compound  space group  case  theory  remark  result
KNaLiNiO2  I-4m2  -  LDA+U  doubtful: the average over energy may be far from the value at the Fermi level itself, and can even change the other way  electronic DOS in a window of about ±0.4 eV centered on the Fermi energy 0.443 states/eV per atom
(100) Sr2Ni3 surface  Immm  6.3 Å thick film  BLYP  -  workfunction 1.4 eV
(10-10) BaCu2Si surface  P6_3/mmc  7.2 Å thick film  r2SCAN meta-GGA  -  γ_surf 1.0 J/m2
CaPdNi3B  P6/mmm  Al substituting for B, 1 in 6  HSE06 hybrid DFT  -  electronic DOS in a window of about ±0.4 eV centered on the Fermi energy 0.286 states/eV per atom